{"compound": "BaSr2NiO4", "space_group": "C2/c", "system": "at 7.5 GPa", "method": "DFT (r2SCAN)", "net magnetic moment [μB/atom]": 0.2}
{"compound": "Mo-Co-Rh-Al compound MoCoRh5Al", "space_group": "Pmmm, #47", "method": "PET-OMat-S (machine-learned potential)", "formation energy [eV/atom]": -0.3}
{"compound": "HfSn2S6 (hafnium tin sulfide)", "space_group": "R-3, #148", "system": "P = 1 GPa", "method": "HSE06+D3(BJ)", "calculated smallest direct gap [eV]": 1.810}
{"compound": "potassium yttrium tetrafluoride", "space_group": "P4/mmm, #123", "method": "DFT (LDA)", "remark": "doubtful", "hole mass (harmonic mean over directions) [m_e]": 2.223}